Simulation summary

Ba3SrRu2O9 (space group P-3m1) / TM / N(E) within ~0.4 eV of E$_{F}$ 0.401 states/eV per atom / spin polarization ratio near the Fermi energy 34.56 % / largest on-site spin moment 1.582 Bohr magnetons
(100) monoclinic Mg$_{2}$C$_{3}$ surface (space group No. 12), d$_{slab}$ = 14.0 Å / GGA-PBEsol / γ$_{surf}$ 1.80 J/m²
orthorhombic P (space group No. 38) / DFT-LDA / theoretical widest DOS gap near the Fermi level E$_{F}$ 0.683 eV / theoretical HOMO-LUMO gap 0.683 eV [lab value: P (black phosphorus, orthorhombic, Cmce): band gap 0.34 eV (direct, bulk, approximate)]
BaIn2Ga (space group Amm2) / PET-OMAD-S (machine-learned potential) / average volume per atom 27.4 Å³/atom
monoclinic Ta$_{5}$In (space group No. 12), vanadium replacing Ta (site 1 of 3), 1 of 20 replaced / GGA-PBEsol / N(E) within ~0.4 eV of E$_{F}$ 0.875 states/eV per atom
Cr2WMoN4 (space group P-6m2) / r²SCAN / average volume per atom 9.2 Å³/atom
rhombohedral In$_{2}$TeS (space group No. 160) / rVV10 / C$_{44}$ 7.31 GPa / Poisson's ratio from the Hill-averaged bulk and shear moduli 0.308
Pd13Si2 (space group P-1), (010) surface, 12.0 Å film / HSE / N(E) within ~0.2 eV of E$_{F}$ 0.326 states/eV per atom
hexagonal Y$_{3}$ZnGa$_{3}$Ge$_{2}$ (space group No. 189) / r²SCAN / enthalpy of formation -0.69 eV/atom
Rb2AgRhCl6 (space group P-3m1) / r²SCAN / average volume per atom 28.2 Å³/atom
(001) orthorhombic NaCdAs surface (space group No. 62), d$_{slab}$ = 8.0 Å / HISS / theoretical E$_{gap}$ 0.86 eV
tetragonal Li$_{2}$BaGeO$_{4}$ (space group No. 121) / SevenNet-0 (machine-learned potential) / enthalpy of formation -2.22 eV/atom